Computed values

With rSCAN, we obtain for Al2SeSCl2 (Pm) (remark: doubtful: it includes the strain energy of another functional's geometry) an energy of mixing from AlSCl and AlSeCl in the P3m1 structure of 2.521 meV/atom.